{"formula": "bimolecular gas-phase exchange RhCl(CO)2 + GeH4 → RhH(CO)2 + GeH3Cl", "xc": "r2SCAN-D4//ωB97X-D3(BJ)", "remark": "not checked against measurements", "transition-state enthalpy at 298 K (relative to the separated reactants, singlet path, step 2 of 2) [kJ/mol]": -32.0}